At the r²SCAN level, the Ti_Rh-C_i pair in rhodium (No. 225) (108-site supercell) (remark: not checked against measurements; only an order of magnitude, with no vibrational entropy) shows a log10 of the equilibrium pairing constant (the pairs' concentration over the product of the lone atoms', all per host atom, in dilute solution at 100 °C) of 2.4 and a log10 of the equilibrium pairing constant (the pairs' concentration over the product of the lone atoms', all per host atom, in dilute solution at 400 °C) of 2.0.